Simulation summary

Crystal; Space group; Case; Functional; Remark; Result
monoclinic HfO2; -; complex formed by F at an interstitial site and H at an interstitial site, total magnetic moment 1 μB for q = -1 and 0 μB for q = -2, metastable configuration at q = -2; DFT-HSE06; "one charge is never the lowest (negative U); the pair isn't bound at some charges; one charge would lose its carrier to a band"; "transition level above valence band (-1/-2) 5.80 eV; transition level below conduction band (-1/-2) -0.08 eV"
Cr adsorbed on free-standing single-layer h-BN; -; -; r2SCAN+rVV10 with spin–orbit coupling; "the conduction band edge is a weakly bound state; such values missed their lab check"; transition level below conduction band (+1/0) 4.11 eV
BBB* dissociation to B2* + B* at the (0001) surface of ruthenium; -; -; harmonic transition-state theory on optB88-vdW//rev-vdW-DF2; the same calculation in rev-vdW-DF2 missed its lab check on barriers; "log10 of the forward rate constant in s⁻¹ (200 °C) 4.6; log10 of the forward rate constant in s⁻¹ (300 °C) 6.1; log10 of the forward rate constant in s⁻¹ (400 °C) 7.2; log10 of the backward rate constant in s⁻¹ (300 °C, per site at unit coverages) 8.9"
reaction IrO(EtCp)* → IrO* + (EtCp)* on Ir(211); -; -; optB88-vdW//rev-vdW-DF2; this method puts whole depositions too far uphill; reaction energy (each species adsorbed separately) -0.98 eV
Sr/Ge co-substituted wurtzite AlN with cation-site fractions of 4.17% Sr and 4.17% Ge; -; zero pressure, one Al44Sr2Ge2N48 SQS; DFT-PBEsol; the same calculation in r2SCAN+rVV10 missed its lab check; "optical permittivity perpendicular to c 4.75; optical permittivity along c 4.94"
ScGe; Cmcm; -; DFT-PBEsol; not checked against measurements; "ballistic conductance per area (across the (111) plane) 0.577 ×10¹⁵ S/m²; ballistic conductance per area (mean over all planes) 0.485 ×10¹⁵ S/m²"
vapor-phase IrCl3(NH2) splitting into neutral IrCl3 and NH2 fragments; -; -; r2SCAN-D4//ωB97X-D3(BJ); not checked against measurements; bond dissociation energy at 0 K 2.68 eV
gas-phase addition of HCl to WOCl4 to form W(OH)Cl5; -; -; ωB97X-D3(BJ); -; "H-Cl distance (broken bond, in the product) 2.72 Å; H-Cl Mayer bond order (broken bond, in the product) 0.00; W-Cl distance (new bond in the product) 2.33 Å; W-Cl Mayer bond order (new bond in the product) 1.04; H-O distance (new bond in the product) 0.97 Å; H-O Mayer bond order (new bond in the product) 0.91"